Crystal & Symmetry & Theory & n-type Fermi-level pinning position below the conduction band edge [eV] & p-type doping limit relative to the valence band maximum [eV] \\
\hline
orthorhombic AsPSiZn & I2₁2₁2₁ & the study of doping limits (r2SCAN, against HSE06's band edges) & 0.155 & -0.20 \\